Simulation summary

gaseous MoSCl, name: chlorosulfidomolybdenum
functional: binary-encounter-Bethe (BEB) theory on G0W0 levels//ωB97X-D3(BJ)
remark: not checked against measurements
electron-impact TICS at 70 eV: 12.9 Å²
electron-impact TICS at 100 eV: 12.2 Å²
electron-impact TICS at 200 eV: 9.36 Å²
electron-impact TICS at 500 eV: 5.35 Å²
electron-impact TICS at 1000 eV: 3.21 Å²

gaseous AlMe(CF3), name: methyl(trifluoromethyl)aluminium
functional: binary-encounter-Bethe (BEB) theory on G0W0 levels//ωB97X-D3(BJ)
remark: not checked against measurements
electron-impact TICS at 70 eV: 11.0 Å²
electron-impact TICS at 100 eV: 11.1 Å²
electron-impact TICS at 200 eV: 9.38 Å²
electron-impact TICS at 500 eV: 5.83 Å²
electron-impact TICS at 1000 eV: 3.62 Å²

gaseous ZnCl(dmp), name: chloro(3-dimethylaminopropyl)zinc
functional: binary-encounter-Bethe (BEB) theory on G0W0 levels//ωB97X-D3(BJ)
remark: not checked against measurements
electron-impact TICS at 70 eV: 22.4 Å²
electron-impact TICS at 100 eV: 22.1 Å²
electron-impact TICS at 200 eV: 18.1 Å²
electron-impact TICS at 500 eV: 11.1 Å²
electron-impact TICS at 1000 eV: 6.88 Å²

gaseous RuBr(CO)2, name: bromodicarbonylruthenium
functional: binary-encounter-Bethe (BEB) theory on G0W0 levels//ωB97X-D3(BJ)
remark: not checked against measurements
electron-impact TICS at 70 eV: 15.7 Å²
electron-impact TICS at 100 eV: 15.5 Å²
electron-impact TICS at 200 eV: 12.6 Å²
electron-impact TICS at 500 eV: 7.58 Å²
electron-impact TICS at 1000 eV: 4.65 Å²

gaseous IrI, name: iridium monoiodide
functional: binary-encounter-Bethe (BEB) theory on G0W0 levels//ωB97X-D3(BJ)
remark: not checked against measurements
electron-impact TICS at 70 eV: 13.2 Å²
electron-impact TICS at 100 eV: 12.4 Å²
electron-impact TICS at 200 eV: 9.38 Å²
electron-impact TICS at 500 eV: 5.35 Å²
electron-impact TICS at 1000 eV: 3.20 Å²

gaseous Ca(OH)2, name: dihydroxocalcium
functional: binary-encounter-Bethe (BEB) theory on G0W0 levels//ωB97X-D3(BJ)
remark: not checked against measurements
electron-impact TICS at 70 eV: 7.88 Å²
electron-impact TICS at 100 eV: 7.72 Å²
electron-impact TICS at 200 eV: 6.26 Å²
electron-impact TICS at 500 eV: 3.74 Å²
electron-impact TICS at 1000 eV: 2.28 Å²

gaseous LaCp2(SH), name: bis(cyclopentadienyl)(sulfanyl)lanthanum
functional: binary-encounter-Bethe (BEB) theory on Hartree-Fock orbitals with an ωB97M-V threshold
remark: not checked against measurements
electron-impact TICS at 70 eV: 30.8 Å²
electron-impact TICS at 100 eV: 29.5 Å²
electron-impact TICS at 200 eV: 23.0 Å²
electron-impact TICS at 500 eV: 13.3 Å²
electron-impact TICS at 1000 eV: 8.00 Å²

gaseous Ni(OH)(dmamp), name: (1-dimethylamino-2-methyl-2-propoxo)(hydroxo)nickel
functional: binary-encounter-Bethe (BEB) theory on G0W0 levels//ωB97X-D3(BJ)
remark: not checked against measurements
electron-impact TICS at 70 eV: 25.9 Å²
electron-impact TICS at 100 eV: 26.1 Å²
electron-impact TICS at 200 eV: 22.0 Å²
electron-impact TICS at 500 eV: 13.7 Å²
electron-impact TICS at 1000 eV: 8.55 Å²

gaseous Pt(vtms)(CO)2, name: dicarbonyl(vinyltrimethylsilane)platinum
functional: binary-encounter-Bethe (BEB) theory on G0W0 levels//ωB97X-D3(BJ)
remark: not checked against measurements
electron-impact TICS at 70 eV: 31.5 Å²
electron-impact TICS at 100 eV: 30.7 Å²
electron-impact TICS at 200 eV: 24.5 Å²
electron-impact TICS at 500 eV: 14.5 Å²
electron-impact TICS at 1000 eV: 8.80 Å²

gaseous AlHI, name: hydridoiodoaluminium
functional: binary-encounter-Bethe (BEB) theory on G0W0 levels//ωB97X-D3(BJ)
remark: not checked against measurements
electron-impact TICS at 70 eV: 9.49 Å²
electron-impact TICS at 100 eV: 8.50 Å²
electron-impact TICS at 200 eV: 5.99 Å²
electron-impact TICS at 500 eV: 3.21 Å²
electron-impact TICS at 1000 eV: 1.87 Å²

gaseous StBu, name: tert-butanethiyl radical
functional: binary-encounter-Bethe (BEB) theory on G0W0 levels//ωB97X-D3(BJ)
remark: not checked against measurements
electron-impact TICS at 70 eV: 15.6 Å²
electron-impact TICS at 100 eV: 14.9 Å²
electron-impact TICS at 200 eV: 11.5 Å²
electron-impact TICS at 500 eV: 6.61 Å²
electron-impact TICS at 1000 eV: 3.97 Å²

gaseous PbS2, name: lead disulfide
functional: binary-encounter-Bethe (BEB) theory on G0W0 levels//ωB97X-D3(BJ)
remark: not checked against measurements; too low, as an outer core shell is left out
electron-impact TICS at 70 eV: 12.2 Å²
electron-impact TICS at 100 eV: 11.1 Å²
electron-impact TICS at 200 eV: 7.99 Å²
electron-impact TICS at 500 eV: 4.35 Å²
electron-impact TICS at 1000 eV: 2.55 Å²